First-principles data

PBE+D3 run on cubic Ca1 F6 Mg1 Rb2 [Fm-3m, #225] (remark: doubtful) finished: hole effective mass mh* harmonically averaged over directions = 3.402 m_e
PET-MAD-S 1.6 (machine-learned potential) run on MgPbSSe [R3m] (remark: without LO-TO splitting) finished: highest optical phonon frequency at Γ = 230 cm-1
RPBE run on TaNbC2 [Pmma], Sn substituting for Nb, 1 in 8 finished: near-Fermi-level density of states (DOS, window half-width ≈ 0.4 eV) = 0.381 states/eV per atom
HSEsol run on In2AlGaP3As [Amm2] (remark: doubtful: it includes the strain energy of another functional's geometry) finished: excess enthalpy over a mechanical mixture of Amm2 In₂Ga₂P₃As and Amm2 In₂Al₂P₃As = 4.116 meV per atom
PBE run on B2 MgAu [Pm-3m] finished: near-Fermi-level density of states (DOS, window half-width ≈ 0.2 eV) = 0.289 states/eV per atom, mean Fermi velocity ⟨vF⟩ = 13.37 10⁵ m/s
r2SCAN run on trigonal Mo2 S1 Se2 Te1 [P3m1, #156], neutral Mo_{Se} (site 1 of 2), pure-element reservoirs, 24-atom supercell (remark: doubtful: it includes the strain energy of another functional's geometry) finished: ΔEf = 4.8 eV
PBEsol run on orthorhombic O8 Pb1 Sn1 Zr2 [Cmm2, #35] finished: theoretical density = 6.782 g/cm3, average nearest-neighbour interatomic distance = 2.088 Å, cell parameter a = 6.872 Å, b lattice parameter = 6.883 Å, c = 6.588 Å, mean Sn–neighbor distance (6 nearest neighbors) = 2.083 Å
PET-OMat-S (machine-learned potential) run on Ca2Ge [Pnma], (010) surface, 4.8 Å film finished: surface energy σ = 0.5 J m⁻²
PBEsol run on orthorhombic Ge2 Pt1 [Pnnm, #58], neutral Pt_{Ge}, supercell of 24 atoms finished: near-Fermi-level density of states (DOS, window half-width ≈ 0.4 eV) = 0.412 states/eV per atom
PBEsol run on (010)-oriented monoclinic Ge1 Ni2 Si1 surface [P2₁/m, #11], 6.8 Å thick layer finished: near-Fermi-level density of states (DOS, window half-width ≈ 0.2 eV) = 0.447 states/eV per atom
PBEsol run on S3 Se1 W2, two-dimensional (2D) nanosheet (remark: doubtful) finished: ionization potential (IP) = 5.4 eV
r2SCAN run on Mg1 O1, film, in (110) orientation,, ~10 Å thick finished: ionization potential (IP) = 4.9 eV
PBEsol run on orthorhombic Ni2 Pt1 [Immm, #71], neutral V_{Ni}, supercell of 27 atoms finished: near-Fermi-level density of states (DOS, window half-width ≈ 0.4 eV) = 1.442 states/eV per atom, degree of spin polarisation around EF = -51.38 %, largest atomic spin magnetic moment = 0.799 μ_B
r2SCAN run on (110)-oriented tetragonal C1 Hf2 N1 surface [P4/mmm, #123], 4.6 Å thick layer finished: near-Fermi-level density of states (DOS, window half-width ≈ 0.2 eV) = 0.316 states/eV per atom
PET-OMat-S (machine-learned potential) run on CuPt-ordered GaAlAs₂ [R3m, #160] finished: formation enthalpy = -0.4 eV atom⁻¹
PBE run on (0001)-oriented β-Si₃N₄ surface [P6₃/m, #176], 4.4 Å thick layer finished: surface energy σ = 2.8 J m⁻² [observed: Si3N4 (phase not stated): mean surface energy 1.8 J/m² (clean powder)]